First-principles data

Crystal	Space group	System	Functional	Remark	Result
formation of cyclo[CCCH2CH2CCHCHCH2]* and H* from cyclo[CCCH2CH2CHCHCHCH2]* on the Rh(211) facet	-	-	harmonic transition-state theory on rev-vdW-DF2	this method missed its lab check on barriers	log10 of the forward rate constant in s⁻¹ (200 °C) 6.3; log10 of the forward rate constant in s⁻¹ (300 °C) 7.5; log10 of the forward rate constant in s⁻¹ (400 °C) 8.3; log10 of the backward rate constant in s⁻¹ (300 °C, per site at unit coverages) 8.2
amorphous Al2O3 with 7.2×10¹⁴ OH/cm²	-	reaction C3H9OSi* + H* → C3H10OSi at a full inhibitor layer of hexamethyldisilazane (bound by SiMe3(NHSiMe3) + H* → SiC3H9* + SiC3H11N; 2.7 per nm²), cell footprint 1.11 nm²	transition-state theory on r2SCAN+rVV10	this method missed its lab check on layers' densities and losses; one patch of a glass that a learned potential made; the slab has a lower form	Arrhenius activation energy of the forward reaction (250 °C) 0.36 eV; log10 of the prefactor of the forward reaction in s⁻¹ (250 °C) 13.0; log10 of the rate constant of the forward reaction in s⁻¹ (250 °C) 9.5; log10 of the reverse rate constant in s⁻¹ (250 °C) 12.4; Arrhenius activation energy of desorption of the gaseous product (250 °C) 0.99 eV; log10 of the prefactor of desorption of the gaseous product in s⁻¹ (250 °C) 18.7
gas-phase reaction Ba(iPr-amd)2 + H2O → Ba(OH)(iPr-amd) + HiPr-amd	-	iPr-amd: N,N'-diisopropylacetamidinato	ωB97M-V//PBE0-D3(BJ)	not checked against measurements; the saddle lies below the separated products; the reactants first form a complex; the barrier from the reactants' complex may be much higher	activation enthalpy at 298 K (one step, from separated reactants) -70.9 kJ/mol; Gibbs energy of activation at 298 K and 1 bar (one step, from separated reactants) -28 kJ/mol; Gibbs energy of activation at 500 K and 1 bar (one step, from separated reactants) 2 kJ/mol; Gibbs energy of activation at 700 K and 1 bar (one step, from separated reactants) 32 kJ/mol
bare Ru(0001) surface	-	reaction Ru(chd)(CO)3 → Ru(chd)(CO)3* (between the inhibitors; Ru(chd)(CO)3 = tricarbonyl(1,3-cyclohexadiene)ruthenium) at a full inhibitor layer of bis(dimethylamino)dimethylsilane (bound by SiMe2(NMe2)2 → SiC6H17N2* + ½ H2; 1.9 per nm²), supercell area 1.57 nm², p_gas = 10 Pa	transition-state theory on rev-vdW-DF2//r2SCAN+rVV10	not checked against measurements; from a constrained structure, not a true saddle; the inhibitors move aside, over an unknown barrier; the top may be a constrained point on the way into the layer; with estimated vibrations	log10 of the rate constant of the reaction from the adsorbed state in s⁻¹ (250 °C) 1.3
zinc-blende GaP	F-43m	Ni_{i} defect	DD-RSH-CAM	a lower state may be missing; this method missed its lab check on levels	emission width at 300 K (electron capture at charge +2) 0.23 eV
gaseous TiCl3(acac)	-	name: (acetylacetonato)trichlorotitanium	binary-encounter-Bethe (BEB) theory on Hartree-Fock orbitals with an ωB97M-V threshold	not checked against measurements; Hartree-Fock's electronic state may differ from DFT's	total electron-impact ionization cross section at 70 eV 24.7 Å²; total electron-impact ionization cross section at 100 eV 24.4 Å²; total electron-impact ionization cross section at 200 eV 19.8 Å²; total electron-impact ionization cross section at 500 eV 11.8 Å²; total electron-impact ionization cross section at 1000 eV 7.18 Å²
interstitial C at the coincidence interface of tetragonal MoSi2(110) with Ru(0001)	-	area per solute 1.24 nm², surface cell ratio 7:19, relative rotation 4.2°, residual Ru strain 1.6% / 1.3%	RPBE	not checked against measurements; an idealized interface, with no sites tried inside the Ru	segregation energy from an interstitial site in bulk MoSi2 (negative if bound) (most stable site) -3.30 eV
Si4O5N2/Si(001)	-	O atom (bonded to 2 Si at 1.62 to 1.64 Å with an angle of 123°; 0.4 Å from the defect's centre; 1.4 Å into the amorphous Si4O5N2 from the interface) at an N vacancy (charge 0; spin moment 1 μB; 1.0 Å into the amorphous Si4O5N2 from the interface) in a stack	PBEsol ΔSCF on HSE06 geometries	atoms' shifts narrowly missed their lab check; one small model of the interface; the mean of any spin-split line; atoms move off their sites	core-level O 1s binding-energy shift (relative to the same atom without the defect) 0.85 eV
gas-phase dissociative electron attachment e⁻ + MoCl3(PMe3) → MoCl3⁻ + PMe3	-	-	r2SCAN-D4//ωB97X-D3(BJ)	not checked against measurements; a ground state's spin is unsure	thermochemical threshold energy at 0 K -0.79 eV
gas-phase oxidative addition of HCl to IrCl(CO)2 to form IrHCl2(CO)2	-	-	transition-state theory with Eckart tunneling on r2SCAN-D4//ωB97X-D3(BJ)	the same calculation in ωB97M-V missed its lab check on rates; overstated, as the saddle lies below the reactants; may be far slower at low pressure	log10 of the rate constant in cm³ molecule⁻¹ s⁻¹ (100 °C, high-pressure limit) -9.5; log10 of the rate constant in cm³ molecule⁻¹ s⁻¹ (200 °C, high-pressure limit) -9.8; log10 of the rate constant in cm³ molecule⁻¹ s⁻¹ (300 °C, high-pressure limit) -10.3; log10 of the rate constant in cm³ molecule⁻¹ s⁻¹ (400 °C, high-pressure limit) -10.7
zinc-blende Ge0.5Si0.5	-	Cu_{i} defect, modeled as ordered, q = +1 defects at 1E20/cm³, no phonon scattering by electrons or holes	HSE06 (partly with r2SCAN force constants) + T-matrix and Boltzmann transport	the same calculation in r2SCAN missed its lab check on dopants that give free carriers; the real, disordered material conducts heat much less well	mean phonon-defect scattering rate from the force-constant change alone (0.5 THz) 0.0024 ns⁻¹; mean phonon-defect scattering rate from the force-constant change alone (1 THz) 0.044 ns⁻¹; mean phonon-defect scattering rate from the force-constant change alone (1.5 THz) 0.31 ns⁻¹; mean phonon-defect scattering rate from the force-constant change alone (2 THz) 2.4 ns⁻¹; mean phonon-defect scattering rate from the force-constant change alone (3 THz) 25 ns⁻¹; mean phonon-defect scattering rate from the force-constant change alone (4 THz) 11 ns⁻¹
an interstitial O2 molecule in amorphous In-Zn oxide (In:Zn = 1:5)	-	at a site beside a void where it rests at charge 0 as a triplet O2 molecule, with O bonded to no metal, and O bonded to Zn at 2.27 Å	HISS	a learned potential made the glass; not checked against measurements, and a related check on crystals missed; one site in one model	transition level below conduction band (0/-2) 1.46 eV; transition level below conduction band (0/-1) 1.45 eV; transition level below conduction band (-1/-2) 1.48 eV
amorphous indium-gallium oxide (3:1 In:Ga)	-	O atom (neighbours Ga at 1.90 Å (which has 4 O), In at 2.11 Å (5 O), In at 2.25 Å (6 O), In at 2.33 Å (6 O)), pristine, quenched model 3, 1 eV broadening, energies calibrated against the measured ZnO peak	LAK with a full core hole on r2SCAN geometries	such values missed their lab check; a learned potential made the glass	onset of the O K-edge absorption (where the cross-section reaches 0.25 Mb) 532.43 eV; centroid of the O K-edge absorption (over 528 to 548 eV) 538.09 eV; peak energy of the O K-edge absorption (the only peak) 534.9 eV
α-cristobalite SiO2 (101) with a trimethylsiloxy grafting density of 2.4 nm⁻² and a surface OH density of 2.4 nm⁻²	-	surface C atom (bonded to 3 H, and to F of the adsorbate; 0.9 Å below the adsorbate-free surface's top heavy atom) beside reacted F2 (split into F (on Si) and CH3F (with CH3 from the slab, with no bond to the surface)), coverage 0.61 × 10¹⁴ cm⁻²	r2SCAN ΔSCF on r2SCAN+rVV10 geometries	its lab check passed, but had no case like this; one of several forms of this termination; other products may be lower	core-level C 1s binding energy (from the vacuum level of the adsorbate-free surface, calibrated to one measured line) 292.11 eV
initially bare GaN(10-10), after adsorbing 2.0 F per nm²	-	0.99 nm² cell	HSE06//r2SCAN+rVV10	-	shift of the vacuum level from the unmodified surface (against the potential deep in the slab) 1.25 eV
the aqueous half-reaction [MoO2(OH)2(H2O)] + H⁺ + e⁻ ⇌ [MoO(OH)3(H2O)]	-	-	PBE0-D3(BJ)/SMD//B3LYP-D4 with 12 explicit outer waters	the method's mean absolute error on like measurements is 0.19 V	standard reduction potential vs SHE 0.24 V
gaseous PH2(SiMe3)	-	name: (trimethylsilyl)phosphine	binary-encounter-Bethe (BEB) theory on Hartree-Fock orbitals with an ωB97M-V threshold	not checked against measurements	peak total electron-impact ionization cross section 16.3 Å²; electron energy at the peak of the ionization cross section 67 eV
amorphous indium-zinc oxide (1:3 In:Zn)	-	In atom (bonded to 5 O; 3.92 Å from the defect) at interstitial H (charge -1; as H on metal; nearest metals Zn at 1.6 Å, Zn at 1.7 Å, In at 2.7 Å, Zn at 2.7 Å and In at 2.8 Å)	DFT-r2SCAN	such values missed their lab check, which had only other elements; a learned potential made the glass; usually not the lowest form at this charge	quadrupole coupling C_Q of ¹¹⁵In 260 MHz; field-gradient asymmetry η 0.12
heavily Bi-doped 4H-SiC (P6_3mc) with 2.78% substitution on the C sublattice (1.3×10²¹ cm⁻³)	-	periodically repeated neutral dopants, h site coordinated by 4 Si, r2SCAN lattice constants of the pristine host, site symmetry 3m, no SOC	DFT-r2SCAN	not checked against measurements; another form is close in energy, and other methods may prefer it; the valence band edge is ill-defined	calculated mean energy of the majority-spin Bi p level in the gap (above the valence band edge) 0.28 eV; calculated bottom of the majority-spin Bi p level in the gap (above the valence band edge) -0.35 eV; calculated top of the majority-spin Bi p level in the gap (above the valence band edge) 0.92 eV; filling of the majority-spin Bi p level in the gap 100 %; share on Bi of the majority-spin Bi p level in the gap 29 %
AlI* + * → Al* + I* on Mo(321), with * a surface site	-	-	optB88-vdW//rev-vdW-DF2	this method puts whole depositions too far uphill	reaction energy (each species adsorbed separately) -0.35 eV
NbN/Hf0.5Zr0.5O2/NbN capacitor (polar Pca2_1 (001) film, (110) electrodes, short-circuited)	-	8 cation planes thick, ordered alloy, rock-salt NbN strained to fit the film, abrupt single-domain model, polarization counted from cubic fluorite, at the interface that the polarization points toward	r2SCAN+rVV10	not checked against measurements; the film reconstructed here	areal density of contacts from the film's Hf to the electrode's Nb 13.9 per nm²; shortest length of contacts from the film's Hf to the electrode's Nb 2.88 Å; mean length of contacts from the film's Hf to the electrode's Nb 3.49 Å
amorphous Si3N4 with 4.3 NH2 and 4.3 NH per nm²	-	reaction [C4H11N]* + HfCl4 → [C4H11N]·HfCl4 at a full inhibitor layer of butylamine (bound by BuNH2 → C4H11N*; 1.7 per nm²), less one molecule per cell,, 1.16 nm² cell	r2SCAN+rVV10	one patch of a glass that a learned potential made; the reference layer relaxed to a lower form; the slab has a lower form	Bader charge of the reacting Si atom at the transition state 3.08 e; Bader charge of the reacting N atom at the transition state -1.29 e; Bader charge of the reacting Hf atom at the transition state 2.48 e
SbF⁺ formation from gas-phase SbFBr (e⁻ + SbFBr → SbF⁺ + Br + 2e⁻)	-	-	CCSD(T)//ωB97X-D3(BJ)	not checked against measurements	thermochemical threshold energy at 0 K 11.30 eV
missing oxygen atom in amorphous In-Ga oxide with an In-to-Ga atomic ratio of 1:1	-	number of atoms: 180, sample index: 7	DFT-r2SCAN	a learned potential made the glass; not checked against measurements; the RPA puts such levels lower in energy; corrected for the glass's own relaxation	transition level below conduction band (+2/0, between each charge's most stable site) -0.34 eV